Crystal	Symmetry	Case	Method	Result
monoclinic Mg₃ScZr₂	#12	-	r²SCAN+D3(BJ)	density of states within about 0.4 eV of the Fermi level 0.850 states/eV per atom
Hf3TaNb3C7	Cm	neutral Hf vacancy (site 3 of 3), 42-atom cell	r²SCAN+SOC	density of states within about 0.4 eV of the Fermi level 0.243 states/eV per atom
BaLaAgO4	I4mm	-	mBEEF	density of states within about 0.4 eV of the Fermi level 0.219 states/eV per atom
orthorhombic ordered Hf₁.₅Ti₁.₅In	#25	-	DFT (PBEsol)	density of states within about 0.4 eV of the Fermi level 1.005 states/eV per atom
triclinic CoCuAu₄Sn₈	#2	-	DFT (PBEsol)	density of states within about 0.4 eV of the Fermi level 0.420 states/eV per atom; energy of mixing from CoAu2Sn4 and CuAu2Sn4 in the C2/m structure -2.103 meV/atom
tetragonal Mg₃AuZn₂	#123	Al dopant on a Zn site, 1 out of 8	optPBE-vdW	density of states within about 0.4 eV of the Fermi level 0.312 states/eV per atom
tetragonal Ni₄AgAl₅	#123	neutral Ag monovacancy, 40-atom supercell	r²SCAN+rVV10	density of states within about 0.4 eV of the Fermi level 0.362 states/eV per atom
trigonal Mg₇In₄Sn	#164	neutral In monovacancy (site 1 of 2), 48-atom supercell	r2SCAN meta-GGA	density of states within about 0.4 eV of the Fermi level 0.346 states/eV per atom